Computed values

non-crystalline SiO2 with 4.1 surface OH per nm², reaction O-H* + O-Zr(NEtMe)3* → (O)2Zr(NEtMe)2* + HNEtMe (later ligand exchange; following O-H* + Zr(NEtMe)4 → O-Zr(NEtMe)3* + HNEtMe; the grafted Zr is bonded to one O of the surface), 1.45 nm² cell | r²SCAN+rVV10 (remark: may be largely strain; one patch of a glass that a learned potential made) | ΔZPE of reaction (to separated products) 0.05 eV
Si0.5Ge0.5(100)-(2×1), with one F on each dimer atom, etch step (*Si)2SiF2 → the surface without it + SiF2(g) (SiF2 leaving; once the site has reacted with 1 F2), at the Si that starts bonded to F at 1.59, F at 1.59, Si at 2.34 and Si at 2.34 Å, whose 2.34 Å bond breaks, 1.22 nm² cell | r²SCAN+rVV10 (remark: one random arrangement of the alloy) | zero-point correction to the reaction energy (to the separated products) -0.11 eV
Si(100)-(2×1), with one H on each dimer atom, etch step H(g) → H (on the site's own Si), with the surface's Ge-Si parted (the first reaction of H• near the Si-Si back bond of (*Ge)(*Si)(*SiH)SiH; Ge in place of one of the site's Si neighbours), 1.18 nm² cell | r²SCAN+rVV10 | zero-point correction to ΔEr, infinitely separated reactants to product 0.20 eV